Computed values

Formula, Space group, System, Method, Remark, Result
Y2Rh3Cu, R-3m, "Au substituting for Cu, 12.5% Au", DFT (r2SCAN), -, density of states within about 0.4 eV of the Fermi level 0.699 states/eV per atom
Pt3Al, Pm-3m, -, MS0, -, density of states within about 0.4 eV of the Fermi level 0.525 states/eV per atom
Hf5Te4, I4/m, "Mo_Hf (12-fold site), Mo doping level: 6.67%", hybrid DFT (HSE06), -, density of states within about 0.4 eV of the Fermi level 0.399 states/eV per atom
MnAu5Al, P4/mmm, "Mn_Al×, periodic cell with 28 atoms", DFT (r2SCAN), -, density of states within about 0.4 eV of the Fermi level 0.314 states/eV per atom; spin polarisation near the Fermi level 0.63 %; net spin moment of the cell 4.112 μB; largest spin moment on one atom 4.510 μB
Ge6Si3C, I-4m2, -, DFT (LDA), -, density of states within about 0.4 eV of the Fermi level 0.065 states/eV per atom
WMo2CrN4, P-6m2, "O substituting for N (next to 3 Mo and 3 W), 1 in 16", N12, -, density of states within about 0.4 eV of the Fermi level 0.604 states/eV per atom
inverse Heusler Mn2CoGe, -, "Mo_Co, on 1 of 8 sublattice sites", DFT (r2SCAN), doubtful: the cell isn't fully relaxed, density of states within about 0.4 eV of the Fermi level 0.438 states/eV per atom; spin polarisation near the Fermi level 10.54 %; net spin moment of the cell 62.97 μB; largest spin moment on one atom 3.795 μB
W3ReSe8, Pmm2, -, r²SCAN+D3(BJ), "doubtful: the average over energy may be far from the value at the Fermi level itself, and can even change the other way", density of states within about 0.4 eV of the Fermi level 0.209 states/eV per atom
AlRh7Ni6Ag2, I-42m, -, DFT-PBEsol, -, density of states within about 0.4 eV of the Fermi level 1.332 states/eV per atom; energy of mixing from Al4Ni3Ag and Rh4Ni3Ag in the P-4m2 structure -80.20 meV/atom
Rh3Ga5, P-1, "Pb_Ga (site 3 of 5), on 1 of 20 sublattice sites", r²SCAN+SOC, -, density of states within about 0.4 eV of the Fermi level 0.300 states/eV per atom
PtNi2CuAl4, Pmmm, -, DFT (r2SCAN), -, density of states within about 0.4 eV of the Fermi level 0.308 states/eV per atom
La2Pt2Pd4B, I4/mmm, -, HISS, -, density of states within about 0.4 eV of the Fermi level 0.268 states/eV per atom
Sc4Zr, C2/m, "Hf_Sc, on 1 of 24 sublattice sites", DFT-PBEsol, -, density of states within about 0.4 eV of the Fermi level 1.477 states/eV per atom
WAl5, P6322, "Li_W, on 1 of 8 sublattice sites", DFT-PBEsol, -, density of states within about 0.4 eV of the Fermi level 0.248 states/eV per atom
NbRh, P2/m, "Hf_Nb (site 1 of 2), on 1 of 12 sublattice sites", BEEF-vdW, -, density of states within about 0.4 eV of the Fermi level 0.869 states/eV per atom
Ti2MnFePt2Ga2, P-4m2, "Cu substituting for Mn, 1 in 4", DFT (r2SCAN), "doubtful: the cells may be in different spin or electronic states, so their differences needn't come from the stated change", density of states within about 0.4 eV of the Fermi level 0.550 states/eV per atom; spin polarisation near the Fermi level -15.59 %; net spin moment of the cell 13.13 μB